DFT results

Formula & Symmetry & Case & Functional & Remark & Result \\
\hline
ordered Mg$_{0.5}$Zn$_{0.5}$GeO$_{3}$ & R3, No. 146 & - & RPBE & doubtful & hole conductivity effective mass (directional harmonic mean) 2.901 m_0 \\
H2CdO2 & P-3m1 & sheet, 4 layers & PBE+D3(BJ) & doubtful & hole conductivity effective mass (directional harmonic mean) 1.078 m_0 \\
ordered In$_{0.2}$Ga$_{0.4}$Al$_{0.4}$As & Cm, No. 8 & - & PBE+D3 & - & hole conductivity effective mass (directional harmonic mean) 0.094 m_0 \\
GaB$_{3}$P$_{4}$ & P$\bar{4}$3m, No. 215 & - & r2SCAN meta-GGA & - & hole conductivity effective mass (directional harmonic mean) 0.240 m_0 \\
ordered Sn$_{0.25}$Ge$_{0.25}$Si$_{0.5}$O$_{2}$ & P1, No. 1 & - & LAK & doubtful & hole conductivity effective mass (directional harmonic mean) 3.284 m_0 \\
Sr4H3F5 & P-43m & - & r2SCAN meta-GGA & - & hole conductivity effective mass (directional harmonic mean) 4.787 m_0; Hill-averaged shear modulus G$_{H}$ 33.16 GPa; E$_{Hill}$ 83.93 GPa; maximum zone-centre phonon frequency ω$_{max}$ of the modelled cell 917.3 cm^-1; alloy formation enthalpy from the Fm$\bar{3}$m parent compounds SrF$_{2}$ and SrH$_{2}$ 2.932 meV per atom; Poisson's ratio ν$_{H}$ in the Hill approximation 0.266 \\
Zr$_{3}$Si$_{3}$N$_{8}$ & Pm, No. 6 & - & GGA-PBEsol & doubtful & hole conductivity effective mass (directional harmonic mean) 1.466 m_0 \\
YSc2Al2N5 & C2/m & - & GGA-PBEsol & - & hole conductivity effective mass (directional harmonic mean) 0.418 m_0 \\
W$_{3}$Te$_{5}$S & Cm, No. 8 & - & DFT-LDA & - & hole conductivity effective mass (directional harmonic mean) 1.077 m_0 \\
Mg$_{2}$SnS$_{3}$ & Immm, No. 71 & - & optB86b-vdW & - & hole conductivity effective mass (directional harmonic mean) 0.237 m_0 \\
ordered MoS$_{1.25}$Te$_{0.5}$Se$_{0.25}$ & Pm, No. 6 & - & PBE+D3(BJ) & - & hole conductivity effective mass (directional harmonic mean) 0.916 m_0; alloy formation enthalpy from the Pm parent compounds Mo$_{4}$S$_{5}$Se$_{3}$ and Mo$_{4}$S$_{5}$Te$_{3}$ -7.503 meV per atom \\
ordered Sn$_{0.5}$Si$_{0.25}$Ge$_{0.25}$O$_{2}$ & Imm2, No. 44 & - & GGA-PBEsol & - & hole conductivity effective mass (directional harmonic mean) 1.361 m_0; Hill-averaged shear modulus G$_{H}$ 96.89 GPa; E$_{Hill}$ 251.7 GPa; maximum zone-centre phonon frequency ω$_{max}$ of the modelled cell 825.4 cm^-1; Poisson's ratio ν$_{H}$ in the Hill approximation 0.299; aggregate compressional wave velocity V$_{P}$ 7.390 km/s \\
4H-gallium monoselenide & - & two-dimensional (2D) nanosheet, 3L & PBE+D3(BJ) & - & hole conductivity effective mass (directional harmonic mean) 1.784 m_0 \\
Sn3Se4S2 & P-1 & - & PBE+D3(BJ) & - & hole conductivity effective mass (directional harmonic mean) 0.591 m_0; alloy formation enthalpy from the P$\bar{3}$m1 parent compounds SnS$_{2}$ and SnSe$_{2}$ 3.101 meV per atom \\
In$_{3}$Al$_{2}$GaP$_{2}$As$_{4}$ & C2, No. 5 & - & r2SCAN meta-GGA & - & hole conductivity effective mass (directional harmonic mean) 0.160 m_0 \\
1T-SnSSe & - & two-dimensional (2D) nanosheet, 2L & DFT-LDA & - & hole conductivity effective mass (directional harmonic mean) 0.431 m_0 \\
ordered Sn$_{0.5}$Ge$_{0.5}$Se$_{2}$ & - & two-dimensional (2D) nanosheet & GGA-PBEsol & doubtful: the gap is so narrow that the bands may be inverted & hole conductivity effective mass (directional harmonic mean) 0.317 m_0 \\
Li$_{4}$AgCl$_{3}$Br$_{2}$ & Immm, No. 71 & - & GGA-PBEsol & doubtful & hole conductivity effective mass (directional harmonic mean) 1.447 m_0 \\
β-gallium monosulfide & - & - & r2SCAN+D3(BJ) & - & hole conductivity effective mass (directional harmonic mean) 0.486 m_0 \\
La2SSe2 & P-6m2 & - & GGA-PBEsol & - & hole conductivity effective mass (directional harmonic mean) 0.353 m_0 \\
SnZnSe$_{2}$ & R3m, No. 160 & - & r2SCAN+D3(BJ) & - & hole conductivity effective mass (directional harmonic mean) 0.379 m_0 \\
ordered Cd$_{0.5}$Zn$_{0.25}$Hg$_{0.25}$Te & Cm, No. 8 & - & WC & - & hole conductivity effective mass (directional harmonic mean) 0.078 m_0 \\
ordered MoS$_{1.5}$Se$_{0.5}$ & Pm, No. 6 & - & rVV10 & - & hole conductivity effective mass (directional harmonic mean) 0.808 m_0 \\
Ga$_{2}$AlP$_{2}$As & P3m1, No. 156 & - & GGA-PBEsol & - & hole conductivity effective mass (directional harmonic mean) 0.185 m_0; Hill-averaged shear modulus G$_{H}$ 47.35 GPa; E$_{Hill}$ 118.7 GPa; elastic modulus C$_{11}$ 152.4 GPa; elastic modulus C$_{12}$ 49.06 GPa \\